Simulation summary

Q: What does r2SCAN give for an O vacancy close to the o-Hf0.5Zr0.5O2(100)/a-Al2O3 heterointerface (4.6 Å into orthorhombic Hf0.5Zr0.5O2 from interface 2, site bonded to 1 Hf + 2 Zr) (remark: one site in one model; a metastable level in HSE06; the same calculation in HSE06 missed its lab check)?
A: The ε(0/-1) − E_VBM (orthorhombic Hf0.5Zr0.5O2) is 4.34 eV and the ε(-1/-2) − E_VBM (orthorhombic Hf0.5Zr0.5O2) is 4.27 eV.

Q: What does r2SCAN ΔSCF on r2SCAN+rVV10 geometries give for a surface Al atom (bonded to 4 O; 2.4 Å below the adsorbate-free surface's top heavy atom) beside reacted ZrCl4 (split into Cl3Zr (on Al and O) and Cl (on Al)) on clean amorphous Al2O3 (surface coverage 0.90 nm⁻²) (remark: its lab check passed, but had no case like this; one small patch, and a learned potential made the glass; its calibration, in a metal, may not carry over; other products may be lower)?
A: The Al 2p3/2 core-level binding energy (CLBE, from the surface's pre-adsorption vacuum level, aligned to one measured peak) is 80.43 eV.

Task: estimate the HSE06 ΔSCF on r2SCAN geometries result for F on O's site next to a vacancy of La in rhombohedral LaAlO3 (space group R-3c) (charge -2, atom: O with 2 Al at 1.86 to 1.87 Å and 3 La at 2.53 to 2.66 Å, 2.7 Å from the defect) (remark: such values missed their lab check).
Answer: O 1s core-level shift relative to the perfect crystal -0.47 eV

Task: estimate the optB88-vdW//rev-vdW-DF2 result for the reaction Rh(EtCp)(chd)* + H* → Rh(chd)* + EtCpH* on Rh(100) (EtCpH: 1-ethylcyclopentadiene, chd: 1,3-cyclohexadiene) (remark: the same calculation in rev-vdW-DF2 missed its lab check; the path may rise further; only an estimate, as no saddle converged).
Answer: Ea relative to separately adsorbed reactants 0.26 eV

Q: What does PBEsol on HSE06 geometries give for a nearest-neighbor Cr_i–Sn_Si pair in diamond cubic Si (charge +1, spin 5/2, about C2v symmetry, nucleus: Cr with 9 Si at 2.48 to 2.78 Å and 1 Sn at 2.84 Å, part of the defect and with the most spin) (remark: not checked against measurements)?
A: The nuclear quadrupole coupling e²qQ/h of ⁵³Cr is 0.57 MHz.

Task: estimate the transition-state theory on PBEsol with r2SCAN+rVV10's prefactor result for a single Al adatom on Ag(110) (remark: the same calculation in r2SCAN+rVV10 missed its lab check on barriers; the prefactor is assumed, and may be tenfold off).
Answer: site-exchange rate per path with a top-layer atom, 25 °C 1.9e+09 s⁻¹, site-exchange rate per path with a top-layer atom, 100 °C 8.5e+09 s⁻¹, site-exchange rate per path with a top-layer atom, 250 °C 4.6e+10 s⁻¹ and site-exchange rate per path with a top-layer atom, 400 °C 1.2e+11 s⁻¹

Q: What does HISS give for Al vacancy close to the Al0.25Ga0.75N(0001)/Al2O3 interface (0.8 Å deep in Al0.25Ga0.75N from interface 1, the Ga-polar (0001) face of Al0.25Ga0.75N in contact with Al2O3, coordinated by 3 N and 1 O) (remark: one site in one model; includes a wider rearrangement of the stack; not converged with the cell's size; the same calculation in HSE06 missed its lab check)?
A: The thermodynamic charge transition level ε(+2/+1) referenced to the Al0.25Ga0.75N valence band maximum is 2.04 eV and the thermodynamic charge transition level ε(+1/-1) referenced to the Al0.25Ga0.75N valence band maximum is 2.18 eV.

Task: estimate the r2SCAN+rVV10 result for the etch step (*O)3Si(OSi(CH3)3) + H2O(g) → (*O)3Si(OH) + Si(CH3)3(OH)(g) (H2O replacing OSi(CH3)3) on SiO2 (amorphous) with 2.1 × 10¹⁴ OSiMe3/cm² and 2.1 × 10¹⁴ OH/cm² (at the silicon atom originally bound to oxygen at 1.59, 1.61, 1.65 and 1.65 Å, with the 1.59 Å bond being cleaved, 1.45 nm² slab model) (remark: not checked against measurements; one patch of a glass that a learned potential made; one site of one small amorphous model).
Answer: ΔE_ads prior to reaction (< 0 when bound) -0.41 eV, reaction energy from separated reactants to separated products 0.25 eV, energy of the adsorbed products relative to the separated reactants -0.27 eV and E_des of the gaseous product 0.51 eV

Task: estimate the transition-state theory on rev-vdW-DF2//r2SCAN+rVV10 result for the reaction O-SiMe2(NMe2)* + H2O → O-SiMe2(OH)* + HNMe2 (co-reactant's ligand exchange; following O-H* + SiMe2(NMe2)2 → O-SiMe2(NMe2)* + HNMe2; the grafted Si is bonded to one O of the surface) on amorphous InGaZnO4 with 6.9 OH per nm² (1.16 nm² cell) (remark: r2SCAN+rVV10 missed its lab check on barriers; a higher saddle may lie on the way; one patch of a glass that a learned potential made).
Answer: log k (k in s⁻¹) for crossing the barrier from an intermediate, 300 °C 4.1 and log k (k in s⁻¹) for crossing the barrier from an intermediate, 400 °C 5.3

Q: What does HSE06 give for a nearest-neighbor C_i–Ti_Si pair in 4H-SiC (most stable geometry for each charge state) (remark: not checked against measurements)?
A: The thermodynamic transition level ε(+2/0) relative to the valence band maximum at a hydrostatic volumetric strain of -1.5% is 1.043 eV, the thermodynamic transition level ε(+2/0) relative to the valence band maximum at a hydrostatic volumetric strain of +1.5% is 1.026 eV, the ε(+2/0) − E_VBM at -2% biaxial (001) strain is 0.969 eV, the ε(+2/0) − E_VBM at +2% biaxial (001) strain is 0.963 eV, the thermodynamic transition level (+2/0) relative to the valence band maximum, uniaxial stress along [100] giving -1% strain, energetically preferred orientation is 0.936 eV and the thermodynamic transition level (+2/0) relative to the valence band maximum, uniaxial stress along [100] giving +1% strain, energetically preferred orientation is 0.987 eV.

Task: estimate the r2SCAN with HSE06 band edges result for a Si_i center in rhombohedral BaTiO3 (remark: a lower state may be missing; a further charge may be stable).
Answer: max. stable charge state q 4 e and lower end of the stable charge-state range 1 e

Q: What does r2SCAN+rVV10 + harmonic transition-state theory on rescaled r2SCAN geometries and vibrations give for S migration by the interstitial mechanism in TaC (space group Fm-3m) (at rest S takes a site of C and pushes that atom out, under 1 bar each of H2S and H2, as if the solution stayed dilute and no compound formed) (remark: not checked against measurements; the small cell strains the interstitial, raising its energy; the small cell strains the saddle, raising its energy)?
A: The log10 permeability in atoms/(m·s) at 100 °C is -116.6, the log10 permeability in atoms/(m·s) at 400 °C is -55.9 and the log10 permeability in atoms/(m·s) at 800 °C is -27.6.

Q: What does HSE06 on r2SCAN geometries give for N-doped ZnSe (F-43m, 6.25% of Se sites substituted, 1.4×10²¹ cm⁻³) (periodically doped with neutral impurities, r2SCAN cell parameters from before doping, excluding SOC) (remark: this method missed its lab check)?
A: The theoretical doping-induced band gap change between the host-like band edges is -0.272 eV.

Task: estimate the RPBE//r2SCAN+rVV10 result for the ligand transfer F* + SiHCl(CH3)2 → Cl* + SiHF(CH3)2, which hands Cl to the added Al atom (originally bonded to 5 F) on α-AlF3(01-12) with one added AlF3 unit (1.92 nm² cell) (remark: not checked against measurements).
Answer: relative energy of the most stable bound configuration found, referenced to the separated reactants -0.57 eV and E(separated products) − E(most strongly bound state found) 0.54 eV

Task: estimate the PBEsol on HSE06 geometries result for a nearest-neighbor Se_As–O_As pair in zinc-blende GaAs (q = +1, S = 1/2, approximate Cs symmetry) (remark: this charge is never the stable one).
Answer: total spin-up minus spin-down population of the As atoms 0.33 electrons, total spin-up minus spin-down population of the Ga atoms 0.54 electrons, total spin-up minus spin-down population of the O atoms 0.08 electrons and total spin-up minus spin-down population of the Se atoms 0.05 electrons

Q: What does HSE06 give for a Si vacancy with added 3 H near the interface of HfSiO4 on Si(001) (interface 1 (HfSiO4 on the upper Si(001) face), 3.1 Å into the Si) (remark: one site in one model)?
A: The net spin magnetic moment in charge state +1 is 0.00 μB.

Task: estimate the all-electron r2SCAN ΔSCF on r2SCAN+rVV10 geometries result for a C atom (bonded to O and Co; one of 2 alike) of gaseous dicarbonyl(cyclopentadienyl)cobalt (CoCp(CO)2) (isolated molecule).
Answer: C 1s binding energy shift relative to C bonded to 4 H in gas-phase CH4 1.96 eV

Task: estimate the r2SCAN molecular dynamics result for the recoil ejection of H from the surface of a-Si2N2O with 1.7 NH2/nm², 3.4 OH/nm² and 3.4 NH/nm² (PKA: outermost H with 1 H–N bond to the surface, E_PKA = 5.65 eV, direction: outward normal, cell: 1.18 nm², temperature: 0 K, one trajectory) (remark: a learned potential made the glass).
Answer: max. H restoring force 5.32 eV/Å, hydrogen height increase Δh at peak force 0.62 Å, emission angle with respect to the normal at the moment the hydrogen escapes the surface 43 degrees, E∥ of H as it clears the surface 0.20 eV, slab kinetic energy at the moment of H escape 0.19 eV and maximum substrate atom displacement at the moment of H escape 0.29 Å

Task: estimate the rev-vdW-DF2 result for SiHCl3 adsorbate on the clean (110) surface of tantalum (intact molecule, surface coverage 0.81 nm^-2) (remark: at best metastable, as a reacted form is lower in r2SCAN+rVV10).
Answer: shortest interfacial Cl-Ta bond, adsorbate Cl to substrate Ta 3.12 Å

Task: estimate the harmonic transition-state theory on RPBE//rev-vdW-DF2 result for the reaction Ir(C2H4)2(Cp)* → Ir(C2H4)2* + (Cp)* on Ir(211) precovered with 1.6 (Cp) per nm² (supercell area of 1.82 nm²) (remark: an adsorbate's ring lies on the surface, and has nearly left its metal; the barrier may be too high, as the path starts above the reactants' lowest state; the saddle has no imaginary mode on a rigid slab; may be too fast, as any rise to the separated fragments isn't counted; the reactant is unbound in this method, so this means little).
Answer: lg(k_fwd/s⁻¹) at 200 °C 13.0, lg(k_fwd/s⁻¹) at 300 °C 13.1 and lg(k_fwd/s⁻¹) at 400 °C 13.1

Task: estimate the ωB97M-V/SMD//B3LYP-D4 result for Si-C scission of SiF3-CH2OH by HF2⁻ in water, modelling a low-k film before or after plasma exposure (plus 3 explicit H2O, etchant conc. 1 M, proceeding associatively) (remark: this method missed its lab check; the change with temperature is unreliable).
Answer: largest free energy barrier at 80 °C measured from the reactants or any preceding minimum 106.1 kJ mol⁻¹ and log10 k (Eyring, per bond, k in s⁻¹, 80 °C, 1 M etchant) -2.8

Task: estimate the r2SCAN result for hexagonal Ti2AlC (space group P63/mmc) (MAX structure, stretched along [2-1-10] with every other stress component held at zero).
Answer: transverse strain ε⊥ orthogonal to [0001] and the load under an applied tensile strain of 1% -0.2 %, transverse strain ε⊥ orthogonal to [0001] and the load under an applied tensile strain of 2.5% -0.4 %, transverse strain ε⊥ orthogonal to [0001] and the load under an applied tensile strain of 5% -0.8 %, transverse strain ε⊥ orthogonal to [0001] and the load under an applied tensile strain of 7.5% -1.2 %, transverse strain ε⊥ orthogonal to [0001] and the load under an applied tensile strain of 10% -1.6 % and transverse strain ε⊥ orthogonal to [0001] and the load under an applied tensile strain of 12.5% -2.1 %

Task: estimate the r2SCAN result for Mg on Ge's site in alpha-quartz GeO2 (space group P3121) (net spin 0 μB at charge 0 and 1 μB at charge -1, in a metastable form at charge -1) (remark: it has rearranged away from the named sites; such energies were too low in their lab check).
Answer: vertical optical transition energy for electron ionization at q = -1 2.19 eV and vertical PL energy, valence band hole captured by the defect at q = -1 2.02 eV

Q: What does r2SCAN give for cleavage through a sheet of Ga on Cu sites in the (100) plane of Cu (space group Fm-3m) (3.92 Ga per nm² or 1 per 4 primitive cells of the plane, neutral cell, cut between atomic planes 1.79 Å apart)?
A: The energy per unit area to pull the two half-crystals rigidly apart by 2.2 Å is 2.936 J m⁻² and the energy per unit area to pull the two halves far apart without relaxation is 3.250 J m⁻².

Q: What does HSE06 give for Ca on Hf's site next to N on O's site in monoclinic HfO2 (space group P21/c) (charge 0, spin 1/2, on the O site with 3 Hf at a mean 2.08 Å, about C1 symmetry, nucleus: O with 3 Hf at 2.05 to 2.12 Å, 2.53 Å from the atom with the most spin)?
A: The p contribution to the site's PAW-sphere spin magnetisation is 0.024 electrons.

Task: estimate the RPBE ΔSCF on r2SCAN+rVV10 geometries result for an F atom (bonded to 3 Co of the surface; one of 2 alike) of the adsorbed product of the step WF5* → WF4* + F* (earlier: WF6 dissociates at its bond to F) on pristine cobalt (0001) substrate (surface coverage 1.19 nm⁻²) (remark: its lab check passed, but had no case like this; the product may have lower forms).
Answer: EB(F 1s) (EF = 0, calibrated to one experimental line) 683.69 eV

Task: estimate the harmonic transition-state theory on RPBE//rev-vdW-DF2 result for the reaction Co(acac)2* → Co(CH3C(O)CHC(CH2)O)(acac)* + H* on Co/Si-terminated CoSi(100) precovered with 3.8 I per nm² (1.56 nm² cell, acac: acetylacetonate) (remark: the barrier may be too high, as the path starts above the reactants' lowest state; the search may have missed a lower arrangement of the layer; may be too fast, as any rise to the separated fragments isn't counted).
Answer: log10 of the reactive sticking coefficient at 300 °C, neglecting site blocking by the layer -33.1

Task: estimate the HSE06 result for a nearest-neighbor O_i–P_Ge pair in zinc-blende SiGe (space group F-43m) (an ordered alloy, charge 0, spin 1/2, about Cs symmetry, nucleus: Si with 4 Ge at 2.40 to 2.41 Å, 5.94 Å from the atom with the most spin, mean of 2 alike) (remark: this charge is never the stable one; probably depends on the cell's size; sensitive to the k-mesh; the isotropic part lacks core polarization).
Answer: ²⁹Si a_iso -21.0 MHz and anisotropic HF interaction constant b for ²⁹Si (defined by A∥ = a + 2b) -0.92 MHz

Q: What does HISS give for an O vacancy with added H near the interface of SiO2 on the polar faces of 4H-SiC (2.6 Å into the amorphous SiO2 from interface 1, the Si face, (0001), of 4H-SiC against SiO2) (remark: one site in one model; the passivant doesn't stay bonded at the defect; not checked against measurements)?
A: The energy required to remove the H atom to a free neutral atom at fixed defect charge 0 is 2.44 eV, the H binding energy Eb (vs. free atom, positive = bound, EF at the 4H-SiC VBM) is 2.20 eV, the H binding energy relative to the gas-phase atom (positive when bound, EF midway between the VBM and CBM of 4H-SiC) is 2.44 eV and the hydrogen binding energy referenced to the isolated atom in the n-type limit (Fermi energy at the CBM of 4H-SiC, positive if favorable) is 3.09 eV.

Q: What does HSE06 on r2SCAN+rVV10 geometries give for GaN in the zinc blende structure with As on 2.08% of anion sites (fully relaxed Ga48N47As supercell) (remark: not checked against measurements)?
A: The ΔE relative to wurtzite is 15.7 meV per formula unit.

Task: estimate the r2SCAN result for cleavage through a sheet of Te on Mo sites in the (100) plane of Mo (space group Im-3m) (2.52 Te per nm² or 1 per 4 primitive cells of the plane, neutral cell, cut between atomic planes 1.58 Å apart) (remark: r2SCAN probably overstates the clean faces' magnetism).
Answer: energy per unit area to pull the two half-crystals rigidly apart by 2.2 Å 5.176 J m⁻² and energy per unit area to pull the two halves far apart without relaxation 6.131 J m⁻²

Task: estimate the r2SCAN+rVV10 result for H-passivated Ge(110) slab, one H per top Ge atom, with 2.9 H per square nanometre adsorbed on it (1.36 nm² supercell) (remark: a rebuilt layer, which a real surface needn't reach).
Answer: starting mean length of the surviving Ge–Ge back bonds at surface Ge to which 1 added H will be bonded 2.441 Å and mean bond distance from surface Ge carrying 1 added H to its back-bonded Ge neighbors, intact bonds, after modification 2.437 Å